Crystal & Case & Method & Remark & Result \\
\hline
a-HfO$_{2}$ (6.7 OH/nm²) & methanethiol adsorbed, 1.19 nm² cell & transition-state theory on r2SCAN+rVV10 & not checked against measurements; one patch of a glass that a learned potential made & Arrhenius activation energy for molecular desorption (250 °C) 0.75 eV; log10 A (s⁻¹), molecular desorption, 250 °C 16.4; log10 of the rate coefficient for molecular desorption in s⁻¹ at 150 °C 7.5; log10 of the rate coefficient for molecular desorption in s⁻¹ at 250 °C 9.2; log10 of the rate coefficient for molecular desorption in s⁻¹ at 350 °C 10.3; log10 of the rate coefficient for molecular desorption in s⁻¹ at 450 °C 11.1 \\
gaseous CCl3I & name: trichloroiodomethane & ωB97M-V//ωB97X-D3(BJ) & - & vertical ionization potential 9.82 eV \\